{"compound": "Hf3CTe", "space_group": "Cmcm", "method": "r2SCAN", "formation energy [eV atom⁻¹]": -0.8}
{"compound": "TaNiPd6", "space_group": "I4/mmm", "method": "r2SCAN", "formation energy [eV atom⁻¹]": -0.3}
{"compound": "K2LiVAs2", "space_group": "Ibam", "method": "r2SCAN+rVV10", "formation energy [eV atom⁻¹]": -0.7}
{"compound": "Sc2Ni2In", "space_group": "P4/mbm", "method": "r2SCAN", "formation energy [eV atom⁻¹]": -0.5}
{"compound": "PuTiCl6", "space_group": "C2/m", "method": "r2SCAN+U+rVV10", "formation energy [eV atom⁻¹]": -2.1}
{"compound": "Mn2Ti3Sn(PO4)6", "space_group": "R3", "method": "r2SCAN+U", "formation energy [eV atom⁻¹]": -2.6}
{"compound": "Ba8SrSb6", "space_group": "R-3", "method": "r2SCAN+rVV10", "formation energy [eV atom⁻¹]": -1.3}
{"compound": "MgCoSn", "space_group": "P4/nmm", "method": "r2SCAN", "formation energy [eV atom⁻¹]": 0.0}